Calculated properties

formula	case	theory	remark	core-level C 1s binding energy (from the vacuum level of the adsorbate-free surface, calibrated to one measured line) [eV]
SiO2(101) (α-cristobalite, single SiOH: 4.9 nm⁻²)	C atom (in C6H17HfN2S; bonded to 3 H and C; one of 2 alike) of the adsorbed product of the step O-Hf(NEtMe)3* + H2S → O-Hf(NEtMe)2(SH)* + HNEtMe (earlier: Hf(NEtMe)4 binds at O-H and loses NEtMe as HNEtMe), 0.61 nm⁻² coverage	HSE06 ΔSCF on r2SCAN+rVV10 geometries	its lab check passed, but had no case like this; the product may have lower forms	289.70
amorphous HfO2 surface at a coverage of 6.7 F atoms per nm²	C atom (bonded to 2 H, C and Al; C-C 1.54 Å, C-Al 2.01 Å) of intact adsorbed AlEt3, 0.84 nm⁻² coverage	r2SCAN ΔSCF on r2SCAN+rVV10 geometries	its lab check passed, but had no case like this; one small patch, and a learned potential made the glass; the surface is metastable, as it has a lower form	288.85
chlorinated α-Al2O3(0001), with 5.1 terminal Cl and 5.1 bridging OH per nm²	C atom (in C4H10AlO; bonded to 3 H and C; 0.6 Å above the adsorbate-free surface's top heavy atom) of the adsorbed product of the step O-H* + AlMe2(OiPr) → O-AlMe(OiPr)* + CH4, coverage 0.73 per nm²	HSE06 ΔSCF on r2SCAN+rVV10 geometries	its lab check passed, but had no case like this; the product may have lower forms	291.10